First-principles data

Task: estimate the transition-state theory on rev-vdW-DF2//r²SCAN+rVV10 result for the reaction F* + HfCp(NMe2)3 → NMe2* + Hf(C5H5)F(NMe2)2 (HfCp(NMe2)3 = (cyclopentadienyl)tris(dimethylamido)hafnium) on amorphous SiO₂ bearing 4.1 fluorine atoms per square nanometer (1.45 nm² slab cell, gas phase at 10 Pa) (remark: this method missed its lab check on sticking probabilities; a higher saddle may lie on the way; a lower path may exist; one patch of a glass that a learned potential made; the slab has a lower form).
Answer: log10 of the net turnover frequency in s⁻¹ at 150 °C, neglecting competing reactions 2.6, log10 of the net turnover frequency in s⁻¹ at 250 °C, neglecting competing reactions 1.2, log10 of the net turnover frequency in s⁻¹ at 350 °C, neglecting competing reactions 0.3 and log10 of the net turnover frequency in s⁻¹ at 450 °C, neglecting competing reactions -0.3

Task: estimate the transition-state theory on optB88-vdW//r²SCAN+rVV10 result for the reaction Mo(CO)6 → MoC6O6(NH2)* (in which the surface's Si-N bond parts, with what it took from the surface in brackets) at a full inhibitor layer of hexafluoroacetylacetone (enol) (bound by Hhfac + NH2* → C5HO2F6* + NH3; 1.7 per nm²), less one molecule per cell, on amorphous Si₃N₄ film surface with NH₂ and NH site densities of 4.3 and 4.3 nm⁻², respectively (1.16 nm² slab cell, gas phase at 10 Pa) (remark: not checked against measurements; its edge-sharing tetrahedra may be unusually reactive; one patch of a glass that a learned potential made; the slab has a lower form; with estimated vibrations).
Answer: log10 of the net turnover frequency in s⁻¹ at 150 °C, neglecting competing reactions -9.5, log10 of the net turnover frequency in s⁻¹ at 250 °C, neglecting competing reactions -8.1 and log10 of the net turnover frequency in s⁻¹ at 350 °C, neglecting competing reactions -8.2

Task: estimate the transition-state theory on optB88-vdW//r²SCAN+rVV10 result for the reaction Hf(NMe2)4 → C8H23HfN4* + H* (by C-H scission; Hf(NMe2)4 = tetrakis(dimethylamido)hafnium) at a full inhibitor layer of pivalic acid (bound by tBuCOOH → C5H9O2* + ½ H2; 3.8 per nm²), less one molecule per cell, on bare ruthenium(0001) (1.57 nm² slab cell, gas phase at 10 Pa) (remark: not checked against measurements; assumes that the H is carried off; the inhibitors move aside, over an unknown barrier; with estimated vibrations).
Answer: log10 of the net turnover frequency in s⁻¹ at 150 °C, neglecting competing reactions -0.3, log10 of the net turnover frequency in s⁻¹ at 250 °C, neglecting competing reactions -1.5 and log10 of the net turnover frequency in s⁻¹ at 350 °C, neglecting competing reactions -2.3

Task: estimate the transition-state theory on r²SCAN+rVV10 result for the reaction Mo(CO)6 → Mo(CO)5* + CO at a full inhibitor layer of benzotriazole (bound by benzotriazole + OH* → C6H4N3* + H2O; 3.6 per nm²) on amorphous Al₂O₃ with 7.2 OH/nm² (1.11 nm² slab cell, gas phase at 10 Pa) (remark: not checked against measurements; from a constrained structure, not a true saddle; one patch of a glass that a learned potential made; the final products' energy is unknown; the slab has a lower form; with estimated vibrations).
Answer: log10 of the net turnover frequency in s⁻¹ at 150 °C, neglecting competing reactions -63.4, log10 of the net turnover frequency in s⁻¹ at 250 °C, neglecting competing reactions -51.4 and log10 of the net turnover frequency in s⁻¹ at 350 °C, neglecting competing reactions -43.2

Task: estimate the transition-state theory on optB88-vdW//r²SCAN+rVV10 result for the reaction Hhfac → hfac* + H* (by O-H scission; Hhfac = hexafluoroacetylacetone (enol)) on bare W(110) (1.13 nm² cell, gas at 10 Pa) (remark: r2SCAN+rVV10 missed its lab check on sticking probabilities).
Answer: log10 of the net turnover frequency in s⁻¹ at 150 °C, neglecting competing reactions 3.9, log10 of the net turnover frequency in s⁻¹ at 250 °C, neglecting competing reactions 4.2, log10 of the net turnover frequency in s⁻¹ at 350 °C, neglecting competing reactions 4.2 and log10 of the net turnover frequency in s⁻¹ at 450 °C, neglecting competing reactions 4.1